compound & symmetry & functional & result \\
\hline
BaZr$_{2}$SnS$_{6}$ & #26 & r2SCAN & theoretical density 4.23 g/cm^3; signed distance to the hull of all other phases (positive above) 13 meV per atom; atomisation energy per atom 5.14 eV/atom \\
TlGdS$_{2}$ & #166 & r2SCAN & theoretical density 6.59 g/cm^3; signed distance to the hull of all other phases (positive above) -55 meV per atom; atomisation energy per atom 4.70 eV/atom \\
KNb(CN)4 & P422 & PBEsol & theoretical density 2.60 g/cm^3 \\
ordered RbI$_{0.25}$Br$_{0.75}$ & #229 & rev-vdW-DF2 & theoretical density 4.04 g/cm^3; signed distance to the hull of all other phases (positive above) 24 meV per atom \\
Al4CO4 & I-4 & r2SCAN & theoretical density 2.91 g/cm^3; signed distance to the hull of all other phases (positive above) 73 meV per atom; atomisation energy per atom 6.14 eV/atom \\
FeNbF$_{6}$ & #225 & PBE & theoretical density 3.29 g/cm^3; signed distance to the hull of all other phases (positive above) 90 meV per atom; atomisation energy per atom 4.97 eV/atom; electronic density of states at the Fermi level N(E$_{F}$) 0.65 per eV per atom \\
CsLiPb2 & I-42d & r2SCAN & theoretical density 5.80 g/cm^3; signed distance to the hull of all other phases (positive above) 27 meV per atom; atomisation energy per atom 2.33 eV/atom \\
V2H & I41/amd & r2SCAN & theoretical density 6.00 g/cm^3; signed distance to the hull of all other phases (positive above) 9 meV per atom; atomisation energy per atom 4.07 eV/atom; electronic density of states at the Fermi level N(E$_{F}$) 0.71 per eV per atom \\
LiHgO & #139 & r2SCAN & theoretical density 7.27 g/cm^3; signed distance to the hull of all other phases (positive above) 32 meV per atom; atomisation energy per atom 2.83 eV/atom \\
Ba$_{2}$AsI & #166 & PBE & theoretical density 4.64 g/cm^3; signed distance to the hull of all other phases (positive above) -127 meV per atom; atomisation energy per atom 3.52 eV/atom \\
Ta$_{2}$Ru & #136 & PBEsol & theoretical density 15.78 g/cm^3; electronic density of states at the Fermi level N(E$_{F}$) 0.70 per eV per atom \\
Cs$_{2}$LiVS$_{4}$ & #70 & PBE & theoretical density 2.90 g/cm^3; signed distance to the hull of all other phases (positive above) -39 meV per atom; atomisation energy per atom 3.82 eV/atom \\